DFT results

* H-covered Si(110), reaction SnCl2(g) + H* → SnHCl2* (insertion in a surface bond) at a surface Si atom, 1.25 nm² cell: transition-state theory on HSE06-D3(BJ)//r2SCAN+rVV10 (remark: not checked against measurements) log10 k for the surface reaction of the adsorbed reactant (k in s⁻¹, 800 °C) 4.8, log10 k for the surface reaction of the adsorbed reactant (k in s⁻¹, 1000 °C) 6.0
* α-cristobalite SiO2(101) with 4.9 single silanols per nm², reaction O-Hf(MeCp)2(OMe)* + H2O → O-Hf(MeCp)(OH)(OMe)* + MeCpH (co-reactant's ligand exchange; following O-H* + Hf(MeCp)2Me(OMe) → O-Hf(MeCp)2(OMe)* + CH4; the grafted Hf is bonded to one O of the surface), 1.63 nm² cell: transition-state theory on RPBE//r2SCAN+rVV10 (remark: r2SCAN+rVV10 missed its lab check on barriers; a higher saddle may lie on the way) log10 k (s⁻¹) for barrier crossing from the adsorbed state, 300 °C 4.9, log10 k (s⁻¹) for barrier crossing from the adsorbed state, 400 °C 6.1
* H-covered Si(001)-2×1, with its top two layers of Ge, reaction H* + H* → H2(g) (recombinative desorption; both atoms leave one Ge atom) with both atoms from the first of two neighbouring top atoms that aren't dimerised (GeH-H and GeH-H), A = 2.36 nm² per surface cell: transition-state theory on HSE06-D3(BJ)//r2SCAN+rVV10 (remark: r2SCAN+rVV10 missed its lab check on barriers) decadic logarithm of the kinetic constant for passing over the barrier, k in s⁻¹, at 400 °C 1.2, decadic logarithm of the kinetic constant for passing over the barrier, k in s⁻¹, at 600 °C 4.1, decadic logarithm of the kinetic constant for passing over the barrier, k in s⁻¹, at 800 °C 5.9, decadic logarithm of the kinetic constant for passing over the barrier, k in s⁻¹, at 1000 °C 7.2